DFT results

Within r2SCAN meta-GGA, an In atom (bonded to 5 O; 2.78 Å from the defect) at interstitial H (charge +1; as a hydroxyl; nearest metals Ga at 2.4 Å, Ga at 2.6 Å, In at 2.7 Å, In at 2.8 Å and In at 2.8 Å) in InGaZnO4 in the amorphous phase (remark: such values missed their lab check, which had only other elements; a learned potential made the glass) is found to have a ¹¹⁵In NQCC (C_Q) of 265 MHz and an electric field gradient asymmetry parameter of 0.21.